Q: What does DFT (PBEsol) give for La2CdPtO6 (R-3) (+2.4% uniaxial deformation along [1-100])?
A: The calculated Eg is 1.8 eV.

Q: What does PET-OMat-S (machine-learned potential) give for Fe7Ge (I4/mmm) (remark: without LO-TO splitting)?
A: The highest phonon wavenumber at q = 0 (without LO–TO splitting) is 300 cm^-1.